formula  symmetry  system  functional  remark  result
BAs  F-43m  in shear on (111) along [-1-12], other stresses relaxed  GGA-PBEsol  the same calculation in r2SCAN missed its lab check  ideal shear strength τ_max (first peak of true stress vs. strain) 27.7 GPa
Pt  Fm-3m  shear plane (111), shear direction [1-10], remaining stresses zero  GGA-PBEsol  the same calculation in r2SCAN missed its lab check; sensitive to the electronic smearing  ideal shear strength τ_max (first peak of true stress vs. strain) 2.06 GPa
AlN  P63mc  ordered alloy with S on 1 of 8 N sites, wurtzite structure, neutral Al8N7S cell of symmetry P3m1, in shear on (10-10) along [-12-10], other stresses relaxed  RPBE  not checked against measurements; earlier instabilities weren't tested  ideal shear strength τ_max (first peak of true stress vs. strain) 15.7 GPa; engineering shear strain at peak shear stress 22.6 %; relative change in theoretical shear strength compared with the undoped material -12.5 %
GaAs  F-43m  ordered alloy with C on 1 of 8 Ga sites, neutral Ga7CAs8 cell of symmetry F-43m, in shear on (111) along [11-2], other stresses relaxed  GGA-PBEsol  not checked against measurements; earlier instabilities weren't tested  ideal shear strength τ_max (first peak of true stress vs. strain) 3.87 GPa; engineering shear strain at peak shear stress 24.5 %; relative change in theoretical shear strength compared with the undoped material -23.2 %